Calculated properties

BaSrPd4As4 (C2/m, #12), neutral As vacancy (site 1 of 2), 30-atom cell, μ_i = μ_i(pure element); r2SCAN (remark: doubtful: it includes the strain energy of another functional's geometry); energy of formation 1.32 eV
ordered Si0.5Ge2.5N4 (Pm, #6), neutral Ge self-interstitial, 28-atom cell, μ_i = μ_i(pure element); r2SCAN (remark: doubtful: it includes the strain energy of another functional's geometry); energy of formation 5.19 eV
CuAu-ordered In0.5Ga0.5Sb, neutral Ga antisite on the In site, 32-atom cell, μ_i = μ_i(pure element); PBE; energy of formation -0.09 eV
HfW2Ti5C8 (C2/m, #12), neutral Ti vacancy (site 3 of 3), 32-atom cell, μ_i = μ_i(pure element); PET-OMat-S (machine-learned potential); energy of formation 7.53 eV